* CsKRb2Mg4Bi4 (I4mm, no. 107): DFT (r2SCAN) hole mass (harmonic mean over directions) 0.458 m_e
* CdIn2TeSSe2 (P1): DFT (r2SCAN) hole mass (harmonic mean over directions) 0.334 m_e, highest zone-centre vibration of the computed cell 297.9 cm⁻¹, energy of mixing from CdIn2S2Se2 and CdIn2Te2Se2 in the C2 structure 3.752 meV/atom
* Fr6S2IBr (P-6m2, no. 187): r2SCAN+D4 (remark: doubtful) hole mass (harmonic mean over directions) 4.913 m_e
* Al5P2As2Sb (I-4m2, no. 119): DFT (PBEsol) (remark: doubtful) hole mass (harmonic mean over directions) 0.392 m_e
* AgHg2I5 (P1, no. 1): AM05+U hole mass (harmonic mean over directions) 1.250 m_e
* ScTeBr (C2/m, no. 12): DFT (r2SCAN) hole mass (harmonic mean over directions) 0.579 m_e
* Sr2P2O7 (C2/m): DFT (r2SCAN) (remark: doubtful) hole mass (harmonic mean over directions) 2.751 m_e
* Al4P2AsSb (I-4, no. 82): DFT (PBEsol) hole mass (harmonic mean over directions) 0.367 m_e, shear modulus (Hill average) 38.99 GPa, Young's modulus (Hill average) 99.35 GPa, elastic constant C11 109.1 GPa, elastic constant C12 55.20 GPa
* Sc2S2Se (Immm, no. 71): optB88-vdW hole mass (harmonic mean over directions) 0.332 m_e
* CrGeF6 (R-3, no. 148): DFT (r2SCAN) (remark: doubtful) hole mass (harmonic mean over directions) 6.061 m_e
* NaLiTe (P4/nmm, no. 129): DFT (r2SCAN) hole mass (harmonic mean over directions) 0.536 m_e
* K3Ag3Sb2 (R-3m, no. 166): hybrid DFT (HSE06) (remark: doubtful) hole mass (harmonic mean over directions) 0.738 m_e